First-principles data

formula	system	functional	remark	¹⁷O quadrupolar coupling constant C_Q [MHz]
low-density a-InGaZnO4 (ρ = 5.24 g/cm³)	O atom (bonded to 3 In and 1 Zn at 2.04 to 2.24 Å), melt-quench model no. 6, without defects	r2SCAN with semicore states	such values missed their lab check; a learned potential made the glass	2.02